Sr₂SiS₄ (P2₁, monoclinic), temperature: 300 by Boltzmann equation in r2SCAN => mean lattice thermal conductivity in r2SCAN at 300 K 0.854 W/(m K), lattice thermal conductivity in its worst direction at 300 K by the Boltzmann equation in r2SCAN 0.71 W/(m K), ratio of the best direction's lattice thermal conductivity to the worst's at 300 K by the Boltzmann equation in r2SCAN 1.37, mean width of the phonons, as a share of their frequency, at 300 K by the Boltzmann equation in r2SCAN 4.95 %, share of the lattice thermal conductivity that is tunnelling between modes at 300 K by the Boltzmann equation in r2SCAN 22.64 %